Simulation summary

Q: What does r2SCAN meta-GGA give for Au2PbBi (space group Amm2)?
A: The interband ε2 (0.5 eV) is 63, the interband ε2 (0.75 eV) is 58, the interband ε2 (1 eV) is 47, the interband ε2 (1.25 eV) is 32, the interband ε2 (1.5 eV) is 30 and the interband ε2 (2 eV) is 18.

Task: estimate the r2SCAN meta-GGA result for Au2HfIn (space group #123).
Answer: interband ε2 (0.5 eV) 53, interband ε2 (0.75 eV) 41, interband ε2 (1 eV) 35, interband ε2 (1.25 eV) 25, interband ε2 (1.5 eV) 24 and interband ε2 (2 eV) 18

Task: estimate the r2SCAN meta-GGA result for Zr3Ni4Al2 (space group C2/m).
Answer: interband ε2 (0.5 eV) 80, interband ε2 (0.75 eV) 58, interband ε2 (1 eV) 38, interband ε2 (1.25 eV) 31, interband ε2 (1.5 eV) 27 and interband ε2 (2 eV) 19

Q: What does r2SCAN meta-GGA give for AgGa4Al5 (space group #12)?
A: The interband ε2 (3 eV) is 7.5 and the interband ε2 (5 eV) is 1.4.

Q: What does r2SCAN meta-GGA give for Y6TeSe2S3 (space group #12)?
A: The interband ε2 (0.5 eV) is 77, the interband ε2 (0.75 eV) is 37, the interband ε2 (1 eV) is 13, the interband ε2 (1.25 eV) is 9.9, the interband ε2 (1.5 eV) is 13 and the interband ε2 (2 eV) is 9.2.

Task: estimate the r2SCAN meta-GGA result for Zr2Pd4ZnAl (space group #164).
Answer: interband ε2 (3 eV) 14 and interband ε2 (5 eV) 8.5

Q: What does r2SCAN meta-GGA give for La6CoIn (space group #12)?
A: The interband ε2 (0.5 eV) is 102, the interband ε2 (0.75 eV) is 67, the interband ε2 (1 eV) is 44, the interband ε2 (1.25 eV) is 32, the interband ε2 (1.5 eV) is 28 and the interband ε2 (2 eV) is 19.

Task: estimate the r2SCAN meta-GGA result for Mg9InSn2 (space group #123).
Answer: interband ε2 (0.5 eV) 45, interband ε2 (0.75 eV) 19, interband ε2 (1 eV) 26, interband ε2 (1.25 eV) 45, interband ε2 (1.5 eV) 32 and interband ε2 (2 eV) 36

Q: What does r²SCAN+rVV10 give for Sr2MgPd4Bi3 (space group #115)?
A: The interband ε2 (3 eV) is 8.1 and the interband ε2 (5 eV) is 6.0.

Task: estimate the r2SCAN meta-GGA result for Ca4Au3In (space group Pmm2).
Answer: interband ε2 (0.5 eV) 75, interband ε2 (0.75 eV) 49, interband ε2 (1 eV) 27, interband ε2 (1.25 eV) 20, interband ε2 (1.5 eV) 14 and interband ε2 (2 eV) 6.8

Task: estimate the r2SCAN meta-GGA result for MgGa8Al2 (space group #2).
Answer: interband ε2 (3 eV) 6.7 and interband ε2 (5 eV) 1.2

Task: estimate the r2SCAN meta-GGA result for La2TiPt3Si4 (space group #115).
Answer: interband ε2 (3 eV) 11 and interband ε2 (5 eV) 8.7

Task: estimate the r2SCAN meta-GGA result for BaPtIn6 (space group #123).
Answer: interband ε2 (3 eV) 15 and interband ε2 (5 eV) 4.7

Q: What does r²SCAN+rVV10 give for La8GeBi3Te4 (space group #166)?
A: The interband ε2 (3 eV) is 9.0 and the interband ε2 (5 eV) is 9.8.

Task: estimate the r2SCAN meta-GGA result for Sr2LaNi4Ga2 (space group #12).
Answer: interband ε2 (0.5 eV) 69, interband ε2 (0.75 eV) 38, interband ε2 (1 eV) 29, interband ε2 (1.25 eV) 21, interband ε2 (1.5 eV) 19 and interband ε2 (2 eV) 13

Q: What does r2SCAN meta-GGA give for Hf3TiRu4 (space group #47)?
A: The interband ε2 (3 eV) is 20 and the interband ε2 (5 eV) is 16.

Q: What does r2SCAN meta-GGA give for Ca2La2PdPt2 (space group #12)?
A: The interband ε2 (3 eV) is 7.8 and the interband ε2 (5 eV) is 7.3.

Task: estimate the r2SCAN meta-GGA result for ScMg2Rh3 (space group #164).
Answer: interband ε2 (0.5 eV) 21, interband ε2 (0.75 eV) 44, interband ε2 (1 eV) 21, interband ε2 (1.25 eV) 13, interband ε2 (1.5 eV) 14 and interband ε2 (2 eV) 15

Q: What does r2SCAN meta-GGA give for MgCu2Zn (space group #123)?
A: The interband ε2 (0.5 eV) is 14, the interband ε2 (0.75 eV) is 19, the interband ε2 (1 eV) is 9.6, the interband ε2 (1.25 eV) is 6.0, the interband ε2 (1.5 eV) is 4.7 and the interband ε2 (2 eV) is 5.0.

Q: What does r2SCAN meta-GGA give for Mg2ZrNbN4 (space group #10)?
A: The interband ε2 (3 eV) is 9.3 and the interband ε2 (5 eV) is 3.4.

Task: estimate the r2SCAN meta-GGA result for Ba5Ga2Al3Pb (space group P-6m2).
Answer: interband ε2 (3 eV) 16 and interband ε2 (5 eV) 4.4

Task: estimate the r2SCAN meta-GGA result for Pd8Cu2Sn (space group #12).
Answer: interband ε2 (3 eV) 11 and interband ε2 (5 eV) 5.5

Q: What does r2SCAN meta-GGA give for Cu5Au6Si (space group #71)?
A: The interband ε2 (0.5 eV) is 113, the interband ε2 (0.75 eV) is 53, the interband ε2 (1 eV) is 26, the interband ε2 (1.25 eV) is 16, the interband ε2 (1.5 eV) is 9.7 and the interband ε2 (2 eV) is 7.0.

Q: What does r2SCAN meta-GGA give for La3Pt2 (space group #148)?
A: The interband ε2 (0.5 eV) is 101, the interband ε2 (0.75 eV) is 59, the interband ε2 (1 eV) is 43, the interband ε2 (1.25 eV) is 34, the interband ε2 (1.5 eV) is 26 and the interband ε2 (2 eV) is 13.